| compound | case | method | remark | nearest-neighbour distance dNN of Sn (neighbour: Si), charge +3 [Å] | Δr(Sn) from the lattice site, q = +3 [Å] | nearest-neighbour distance dNN of Sn (neighbour: Si), charge +2 [Å] | Δr(Sn) from the lattice site, q = +2 [Å] |
|---|---|---|---|---|---|---|---|
| 4H-SiC | Sn-for-C substitution, substitutional site 2b, coordination number 4 with Si ligands, mean bond length at the site 1.88 Å | r2SCAN | this charge state isn't settled | 2.32 | 0.06 | 2.30 | 0.05 |